Computed values

Crystal & System & Method & Remark & H binding energy, positive when bound, referenced to 2 separate H_i 6.0 Å into a-InGaZnO4, E_F at mid-gap of a-InGaZnO4 [eV] \\
\hline
O vacancy decorated with 2 H atoms near the amorphous SiO2/amorphous InGaZnO4 interface & 2.2 Å into the amorphous InGaZnO4 from interface 1 & r²SCAN & one site in one model; a lower structure may be missing; the passivant doesn't stay bonded at the defect; binding against interstitial H probably comes from the glass's unlike sites, not an attraction; includes a wider rearrangement of the stack; an unsure charge correction; not checked against measurements & 0.46 \\